Computed values

formula	symmetry	functional	splitting of the top two valence bands [eV]
C10H10Br2N2O3	P-1	r2SCAN+rVV10	0.05